Simulation summary

Ni4O6Ti (space group Fddd); r²SCAN+U; enthalpy of formation: -1.73 eV/atom
C2HfTa (space group Fd-3m); r2SCAN; enthalpy of formation: -0.93 eV/atom
Cs16Ag7Bi8RhCl48 (space group Fm-3m); HSEsol; enthalpy of formation: -1.45 eV/atom
RbKSn2O3 (space group P213); r²SCAN+rVV10; enthalpy of formation: -1.62 eV/atom
TaGaAl2 (space group I4/mmm); r2SCAN; enthalpy of formation: -0.35 eV/atom
O6Tl2W (space group Pbcn); r2SCAN; enthalpy of formation: -1.44 eV/atom
AsKReTe7W5 (space group P1); r2SCAN; enthalpy of formation: -0.17 eV/atom
Sc4MgCu3 (space group Im-3m); r2SCAN; enthalpy of formation: -0.14 eV/atom
FeN4V3 (space group P6_3/mmc); r2SCAN; enthalpy of formation: -1.01 eV/atom
Mg32TeSe25S6 (space group P-6m2); PBEsol; enthalpy of formation: -1.27 eV/atom
La3Bi2Se3 (space group I4/mmm); r²SCAN+rVV10; enthalpy of formation: -1.80 eV/atom
AsGe4O32RhSn10 (space group Fmmm); r2SCAN; enthalpy of formation: -1.71 eV/atom